{"formula": "ordered Mg0.5Zn0.5O", "sg": "Pmc2_1", "case": "ε_[100] = +2%, uniaxial", "xc": "DFT-r2SCAN", "static relative permittivity": 7.1}
{"formula": "AuAg2In", "sg": "Fm-3m", "xc": "SCAN", "theoretical band gap [eV]": 0.00}
{"formula": "Ti4NbN5", "sg": "C2/m", "xc": "DFT-PBE", "unit-cell parameter a [Å]": 10.06, "b lattice parameter [Å]": 3.026, "lattice parameter c [Å]": 7.436, "theoretical density [g/cm3]": 5.979, "mean distance to the closest neighbouring atom [Å]": 2.113, "β (conventional cell) [deg]": 119.6}
{"formula": "AgAuCd2Bi2", "sg": "R3m", "case": "(0001) in-plane biaxial strain of +1%", "xc": "DFT-PBE", "DOS within ~0.2 eV of EF [states/eV per atom]": 0.367, "E_strain [meV atom⁻¹]": 0.814, "mean in-plane stress (negative in compression) [GPa]": 0.604}
{"formula": "GeSiO4", "sg": "Pmn21", "xc": "DFT-r2SCAN", "remark": "doubtful: it includes the strain energy of another functional's geometry", "ΔHf [eV atom⁻¹]": -2.36}
{"formula": "AgCuBr2", "sg": "P3m1", "case": "(0001) in-plane biaxial strain of +0.5%", "xc": "optB88-vdW", "effective mass of electrons [m₀]": 0.18}
{"formula": "TaNiSi", "sg": "F-43m", "xc": "DFT-r2SCAN", "elastic tensor component C44 [GPa]": 85.04, "Hill-averaged Poisson ratio": 0.321, "longitudinal wave velocity of the polycrystalline aggregate [km/s]": 5.586, "polycrystalline transverse sound velocity [km/s]": 2.865, "Debye temperature ΘD from the average sound velocity [K]": 388.6}
{"formula": "ZrGa2-type TiAl2", "case": "at the lattice parameters of MoAl2", "xc": "DFT-PBE", "DOS within ~0.2 eV of EF [states/eV per atom]": 0.535}
{"formula": "Sn2SeS", "sg": "Pmc21", "xc": "MACE-MPA-0 (machine-learned potential)", "V/N [A^3/atom]": 27.6}
{"formula": "Si3C", "sg": "P3m1", "xc": "DFT-PBE", "DOS within ~0.4 eV of EF [states/eV per atom]": 0.214}
{"formula": "Zn3SiO5", "sg": "P4/nmm", "case": "(001) in-plane biaxial strain of -1%", "xc": "rigid-ion Morse (force field)", "E_strain [meV atom⁻¹]": 1.397, "mean in-plane stress (negative in compression) [GPa]": -2.197}
{"formula": "V2MoO8", "case": "2D sheet, +1% uniaxial strain along the shortest lattice vector, other dimensions fixed", "xc": "DFT-PBE", "effective mass of electrons [m₀]": 0.92}